hybrid DFT (HSE06) gives LiBa3RuIrO9 (P6_3mc, #186) a calculated band gap of 1.66 eV.
r2SCAN+U+rVV10 predicts that KCu2PdBr8 (P-1) has a calculated band gap of 0.00 eV.
DFT (r2SCAN) gives Cr2ZrSe4 (C2/m, #12) a calculated band gap of 0.00 eV.
hybrid DFT (HSE06) predicts that CuGa2S4 (P-42m) has a calculated band gap of 0.00 eV.